DFT results

| crystal | symmetry | case | theory | remark | result |
|---|---|---|---|---|---|
| free pair of neutral krypton and cesium atoms | - | lowest electronic state found, the interaction energy over the bare nuclei's repulsion | scalar-relativistic r²SCAN | not checked against measurements | screening function at r = 3.5 Å 1.08e-05; screening function at r = 3.75 Å 5.36e-06 |
| corundum (Al2O3) | - | diffusion of interstitial He, path: the lowest for long-range travel, charge 0 | PBEsol | not checked against measurements | minimum eigenvalue of ΔP_ij = P_ij(saddle) − ⟨P_ij(ground state)⟩, averaged over orientations, P being the elastic dipole tensor (positive for expansion) -1.7 eV; ΔP_2 (ΔP_1 ≤ ΔP_2 ≤ ΔP_3), principal values of the saddle-point elastic dipole minus the orientation-averaged ground-state dipole, positive = expansive 4.8 eV; largest eigenvalue of ΔP_ij = P_ij(saddle) − ⟨P_ij(ground state)⟩ averaged over orientations (positive for lattice expansion) 9.5 eV |
| gas-phase reaction [ZnH(OH)]2 → 2 ZnH(OH) | - | - | ωB97M-V//PBE0-D3(BJ) | not checked against measurements | heat of dissociation at 298 K 153.3 kJ mol⁻¹; Δ_rG (298 K, 1 bar) 106 kJ mol⁻¹; Δ_rG (500 K, 1 bar) 74 kJ mol⁻¹; Δ_rG (700 K, 1 bar) 44 kJ mol⁻¹ |
| free pair of neutral fluorine and platinum atoms | - | lowest electronic state found, classical scattering by the repulsive part of the potential, by centre-of-mass energy | scalar-relativistic PBE0 | not checked against measurements | momentum transfer cross-section σ_mt at a collision energy of 100 eV 3.10 Å²; momentum transfer cross-section σ_mt at a collision energy of 300 eV 1.92 Å²; momentum transfer cross-section σ_mt at a collision energy of 1000 eV 1.02 Å²; momentum transfer cross-section σ_mt at a collision energy of 3000 eV 0.503 Å² |
| N on O's site in amorphous In-Ga-Zn oxide (In:Ga:Zn = 10:1:1) | - | at an O site originally bonded to Zn at 2.03 Å, In at 2.13 Å, In at 2.16 Å, In at 2.37 Å | HSE06 | a learned potential made the glass; not checked against measurements, and a related check on crystals missed; one site in one model; includes a lasting rearrangement of the glass | transition level ε(+1/-1) measured from the VBM 1.57 eV |
| CHCCHC adsorbed on Ir(111) precovered with 5.8 O per nm² | - | 1.03 nm² cell | optB88-vdW//rev-vdW-DF2 | the same calculation in rev-vdW-DF2 missed its lab check on clean surfaces | energy of formation from CH4(g) and H2(g) 5.53 eV; ΔΔE_ads vs. clean surface (positive = weaker binding) 1.06 eV |
| monoclinic ZrO2 | P21/c | interstitial H, charge 0, spin 1/2, about C1 symmetry, nucleus: Zr with 7 O at 2.05 to 2.30 Å, 5.71 Å from the atom with the most spin | DD-PBE0 on HSE06 geometries | this charge is never the stable one | site spin magnetisation (Voronoi-cell integration) 0.008 electrons |
| MgO | Fm-3m | C on O's site, charge -2, atom: O with 6 Mg at 2.02 to 2.19 Å, 3.1 Å from the defect | PBEsol ΔSCF on r²SCAN geometries | such values missed their lab check | O 1s binding energy shift with respect to the pristine bulk -1.11 eV |
| gaseous Ge(O)H | - | name: hydridooxogermanium | ωB97M-V//ωB97X-D3(BJ) | spin-contaminated | Ge 4p character of the orbital vacated on vertical ionization 38 %; Ge 4s character of the orbital vacated on vertical ionization 24 %; H 1s character of the orbital vacated on vertical ionization 21 %; O 2p character of the orbital vacated on vertical ionization 13 %; RMS radius of the vertically ionized orbital 1.6 Å |
| clean NiSi(010) (Pnma setting, b the shortest axis) | - | surface Ni atom (bonded to H and 4 Si, and to Si of the adsorbate; 0.2 Å above the adsorbate-free surface's top heavy atom) beside reacted trisilylamine (split into H7NSi3 (on Ni and Si), H (on Si) and H (on Ni)), coverage 0.89 per nm² | r²SCAN ΔSCF on r²SCAN+rVV10 geometries | its lab check passed, but had no case like this; the thin slab distorts; the surface is metastable, as it has a lower form; other products may be lower | Ni 2p3/2 chemical shift referenced to the substrate's own Ni 2p3/2 line 0.10 eV; initial-state component of the Ni 2p3/2 binding energy shift with respect to the substrate line 0.13 eV; core-hole screening contribution to the Ni 2p3/2 BE shift relative to the substrate signal -0.03 eV |
| ordered Ge0.25Si0.75 | P-4m2 | Al incorporated on the Ge sublattice, an ordered alloy | r2SCAN | may be far off, from a poor partition | Q_Bader(Al), q = -1 1.99 e |
| the transition state of the gas-phase ligand exchange SiCl4 + AlH3 → SiHCl3 + AlH2Cl | - | singlet path, step 1 of 2 | ωB97X-D3(BJ) | - | Al–Cl separation for the bond created by the reaction 2.42 Å; Mayer bond order of the Al–Cl bond formed in the reaction 0.42 |
| HfN | Fm-3m | solute Ru atoms, rich limits set by the pure elements or spontaneous vacancies, ignoring other compounds | r2SCAN | this method missed its lab check | activation energy for N-vacancy-mediated diffusion at equilibrium under Hf-rich conditions, referenced to the most stable site 3.52 eV; activation energy for N-vacancy-mediated diffusion at equilibrium under N-rich conditions, referenced to the most stable site 6.18 eV |
| gas-phase dissociative ionization e⁻ + Cu(hfac)(vtms) → Cu(vtms)⁺ (rearranged) + hfac + 2 e⁻ | - | hfac: hexafluoroacetylacetonato, vtms: vinyltrimethylsilane | PBE0-D3(BJ)//ωB97X-D3(BJ) | not checked against measurements | thermodynamic threshold energy at 0 K 10.51 eV |
| platinum adatom on a free-standing trigonal-prismatic (2H) MoS2 monolayer | - | - | HSE06 | a hybrid suits the metal reservoir poorly; not checked against measurements | neutral defect formation energy referenced to fcc Pt 2.61 eV |
| amorphous InGaZnO4 | - | O atom (bonded to 1 In and 3 Zn; 3.57 Å from the defect) at interstitial H (charge -1; as a hydroxyl; nearest metals Zn at 2.4 Å, Zn at 2.5 Å, Zn at 2.6 Å, In at 2.6 Å and Ga at 2.8 Å) | LAK on r²SCAN geometries | such values missed their lab check; a learned potential made the glass; it may ionize in a larger cell; metals trap two of the electrons, and in HSE06 such forms are almost never as stable as charge +1 | NQCC C_Q for ¹⁷O 2.64 MHz |